TiGaSi [Cmcm, orthorhombic], under an applied pressure of 12 GPa by optB86b-vdW → calculated band gap 0.00 eV
AlSeCl7 [P1, triclinic] by LDA → calculated band gap 2.60 eV